## interstitial Ir in organosilicate glass (SiCOH) with a CH3/Si ratio of 2/3, net charge +1, Fermi energy at midgap, cell average over ground-state sites
r²SCAN results
remark: not checked against measurements; the glass is a bond-switching model
solution energy relative to bulk Ir: 4.38 eV
insertion energy relative to an isolated Ir atom: -2.72 eV

## an extra Mo atom in amorphous GeO2, charge 0, mean over cells' lowest sites
DD-PBE0 on r2SCAN geometries results
remark: not checked against measurements; a learned potential made the glass
insertion energy relative to an isolated Mo atom: -4.21 eV